AsSbSn3 (P3m1, No. 156) by r2SCAN+rVV10 -> net magnetic moment μ 0.00 μB per atom
LaMg3InAs4 (Pnma) by r2SCAN+rVV10 -> net magnetic moment μ 0.00 μB per atom
MoS8W (Pc, No. 7) by r2SCAN+D4 -> net magnetic moment μ 0.00 μB per atom
HfSi2Zn (Pmma, No. 51) by r2SCAN -> net magnetic moment μ 0.00 μB per atom
AuCoCuSe3 (P-3m1, No. 164) by r2SCAN+rVV10 -> net magnetic moment μ 0.00 μB per atom
Au2Mn3Y (P6/mmm, No. 191) by r2SCAN (remark: the magnetic order is undecided) -> net magnetic moment μ 0.68 μB per atom
InOTi (C2, No. 5) by r2SCAN -> net magnetic moment μ 0.00 μB per atom
SmAgUO5 (P-1) by r2SCAN+rVV10 (remark: 4f moments left out) -> net magnetic moment μ 0.00 μB per atom
HfMnSn2 (Cm) by r2SCAN (remark: the magnetic order is undecided) -> net magnetic moment μ 0.84 μB per atom
Ni2Pd4Sc (Cmmm, No. 65) by PBEsol (remark: the magnetic order is undecided) -> net magnetic moment μ 0.22 μB per atom
V2IrB (Cmcm) by PBEsol -> net magnetic moment μ 0.00 μB per atom
AgNiPS4 (P21/c) by r2SCAN+rVV10 -> net magnetic moment μ 0.00 μB per atom